First-principles data

At the r2SCAN level, InAl5 (space group P4/mmm, #123) shows a lattice constant a of 2.939 Å and a lattice constant c of 12.22 Å.
At the HSE06 level, ordered In0.125Ga0.375Al0.5Sb0.875As0.125 (space group P1, #1) shows a volume of 29.0 Å³/atom.
At the PBEsol level, a (001)-cut slab of Mn4Al3 (about 10 Å thick ({100} on the underlying cubic axes)) shows a theoretical band gap of 0.00 eV.
At the HSE12 level, neutral antisite gallium on the aluminum sublattice (site 1 of 2) in ordered In0.125Ga0.625Al0.25Sb (space group P1, #1) (32-atom cell) shows a theoretical widest gap near the Fermi level of 0.809 eV and a theoretical gap between filled and empty levels of 0.809 eV.
At the r2SCAN level, Sr2Rh4InAs3 (space group P-4m2) shows a lattice constant a of 4.265 Å and a lattice constant c of 10.60 Å.
According to r2SCAN+SOC, the MoAlN2 (11-20) surface (space group P3m1, #156) (6.0 Å film) has a theoretical smallest direct gap of 0.425 eV.
According to HSE06, Mg2PbGe3Sn2Se8 (space group C2/m, #12) (remark: doubtful: it includes the strain energy of another functional's geometry) has an energy of mixing from MgPb2SnSe4 and MgGe2SnSe4 in the Cmmm structure of 1.581 meV/atom.
At the MACE-MPA-0 (machine-learned potential) level, iron on the aluminum site (11-fold site) in delta-Pd2Al3 (1 in 18) shows a substitution energy of 1.79 eV.
According to HSEsol, Ru3P2 (space group P-3m1, #164) has a density of states within about 0.4 eV of the Fermi level of 0.357 states/eV per atom.
At the SevenNet-0 (machine-learned potential) level, Ni2CuIn2 (space group P3m1, #156) shows a bulk modulus of 115 GPa.
According to r2SCAN, a neutral Sn interstitial in SnSi4CGe4 (space group I-4m2) (50-atom cell) has a density of states within about 0.4 eV of the Fermi level of 0.176 states/eV per atom.
In the lab, KTaO3 (Pm-3m) shows a shear modulus of 124 GPa, a Young's modulus of 316 GPa and a Poisson's ratio of 0.27. In the lab, KTaO3 (cubic perovskite, Pm-3m) shows a Debye temperature of 594 K (from elastic constants). According to PBEsol, KTaO3 (space group Amm2, #38) has a shear modulus (Hill average) of 128.6 GPa, a Young's modulus (Hill average) of 318.7 GPa, a Poisson's ratio (Hill average) of 0.239, a longitudinal speed of sound in a polycrystal of 7.318 km/s, a transverse speed of sound in a polycrystal of 4.284 km/s and an elastic Debye temperature of 606.1 K.
According to LDA, Ba2SH2 (space group P-3m1, #164) has a theoretical band gap of 1.73 eV.
At the r2SCAN level, cobalt on the germanium site in L12 Fe3Ge (1 in 8) shows a substitution energy of 0.77 eV.
At the PBEsol level, a 2D form of HfCrS2Te2 (space group P2/m, #10) (2 layers) shows a net moment of 0.42 μB/atom.
At the HSE03 level, the GdCu2Ge2 (1 0 0) surface (space group I4/mmm, #139) (4.0 Å film) shows a spin polarisation near the Fermi level of -6.44 % and a largest spin moment on one atom of 7.128 μB.
According to r2SCAN, yttrium on the molybdenum site in alpha-MoB2 (1 in 8) has a lattice constant a of 3.045 Å, a lattice constant c of 3.378 Å, a mean distance from the doped site to its 12 nearest neighbours of 2.486 Å and a change in volume per atom of 3.523 %.
At the PBEsol level, the FeSO4 (1 0 0) surface (space group Pmn21, #31) (11.9 Å film) (remark: not the ground state) shows a net moment of 0.67 μB/atom.
At the SG4 level, SnTeS4 (space group C2/m) shows a hole mass (harmonic mean over directions) of 0.632 m_e.
According to r2SCAN, Ni substituting for Pt (site 5 of 5) in CrRhPt14 (space group P4/mmm) (1 in 28) (remark: doubtful) has a net spin moment of the cell of 9.89 μB.
According to MACE-MPA-0+D3(BJ) (machine-learned potential), AuCuGa2O4 (space group P-6m2, #187) has a bulk modulus of 136 GPa.
According to PBEsol, a neutral platinum vacancy in FePtNi2 (space group P4/mmm, #123) (32-atom cell) has a density of states within about 0.4 eV of the Fermi level of 0.907 states/eV per atom, a spin polarisation near the Fermi level of -52.93 %, a net spin moment of the cell of 37.58 μB and a largest spin moment on one atom of 3.054 μB.
At the HISS level, the NaCd2InS4 (1 0 0) surface (space group I-42m, #121) (6.0 Å film) shows an ionization energy of 6.69 eV.
According to r2SCAN, Cs2TaCl4I2 (space group I4/mmm) has a bulk modulus of 11 GPa.